monoclinic Sr3Pt4Zn4 (C2/m, No. 12), Zn-site In (In_{Zn}) (4-fold site), 1 in 12 | r2SCAN | lattice parameter a: 6.093 Å | lattice parameter b: 26.19 Å | c-axis length: 4.311 Å | mean dopant-site bond length (CN = 4): 2.669 Å | relative change in volume per atom: 1.200 %
rhombohedral Sr3Ni3Ga4 (R3m, No. 160), neutral vacancy on the Ga sublattice (V_{Ga}) (6-fold site), 30-atom cell | r2SCAN (remark: doubtful: the average over energy may be far from the value at the Fermi level itself, and can even change the other way) | near-Fermi-level density of states (DOS, window half-width ≈ 0.4 eV): 0.505 states/eV per atom
tetragonal HfCo2Ga5(100) (I4/mmm, No. 139), 7.8 Å film | r2SCAN | calculated band gap: 0.00 eV
monoclinic AgCdGaTe3(010) (Cm, No. 8), 8.9 Å film | r2SCAN | E_surf: 0.23 J/m2